DFT results

Na$_{3}$AlF$_{6}$ (P2$_{1}$/c, monoclinic), element: Na, temperature: 800, vacancies: 2 by PET-MAD corrected by r2SCAN, by classical dynamics => log10 of the Na tracer diffusion coefficient (or its upper bound) at 800 K with 2% Na vacancies, from MD with a DFT-corrected potential -6.37 cm²/s, log₁₀ σ_Na (ionic, 800 K, 2% of Na sites vacant, MD with DFT-corrected potential, value or upper limit) -1.43 S/cm, E$_{a}$ for Na diffusion (2% Na-site vacancies, DFT-corrected MLIP-MD) 0.36 eV